MgHg2Be2S5 (Imm2) / PBEsol / mean atomic volume 20 Å3/atom
ScLiTe2 (R3m) / HSE06 / computed E_gap 1.4 eV
Hg2Cu3S3Te2 (R3m) / r2SCAN (remark: without LO-TO splitting) / highest-frequency Γ mode without LO–TO splitting 320 cm-1
ordered Cu2ZnSi0.5Ge0.5S4 (Pm) / PBEsol (remark: without LO-TO splitting) / highest-frequency Γ mode without LO–TO splitting 497 cm-1
NbRh2Cu (Fm-3m) / r2SCAN-L / formation energy per atom -0.4 eV atom⁻¹
RuPdGa2 (Fm-3m) / HSE06 (remark: without LO-TO splitting) / highest-frequency Γ mode without LO–TO splitting 196 cm-1
ordered SbSeI0.5Cl0.5 (C2/m) / BEEF-vdW / electron effective mass m* 0.32 m_0
BaIrRhB2 (F222) / r2SCAN / cell length a 5.543 Å / lattice constant b 5.544 Å / lattice parameter c 11.46 Å / density 8.563 g/cc / avg. NN distance rNN 2.380 Å / average bond length from Rh to its 4 closest atoms 2.108 Å